Simulation summary

formula; space group; method; result
2H-strontium cobaltite; -; r2SCAN+U; "minimum cobalt–oxygen bond distance d_min 1.87 angstrom; minimum strontium–oxygen bond distance d_min 2.70 angstrom"
NaSrInCl6; P-31c; r2SCAN+rVV10; "m_e* (∥ ab) 0.86 mₑ; effective mass of electrons along the crystallographic c axis 0.82 mₑ"